Calculated properties

BaLaAgTeSe2 in Cmcm, #63 | r²SCAN+rVV10 and r²SCAN | electron Frohlich coupling 2.48 | electron polaron binding 47 meV | electron polaron mass 1.7 m_e | hole Frohlich coupling 1.94 | hole polaron binding 36 meV | hole polaron mass 0.81 m_e
Sr2Cu2TeSeF2 in P4mm, #99 | DFT-r2SCAN | electron Frohlich coupling 1.24 | electron polaron binding 36 meV | electron polaron mass 0.39 m_e | mean longitudinal polar phonon 28 meV
Ag5VS4F2 in Amm2 | DFT-r2SCAN | electron Frohlich coupling 1.00 | electron polaron binding 27 meV | electron polaron mass 1.0 m_e | mean longitudinal polar phonon 26 meV
tetragonal Na3SbS4 | DFT-r2SCAN | electron Frohlich coupling 3.70 | electron polaron binding 90 meV | electron polaron mass 2.1 m_e | hole Frohlich coupling 4.36 | hole polaron binding 106 meV | hole polaron mass 4.1 m_e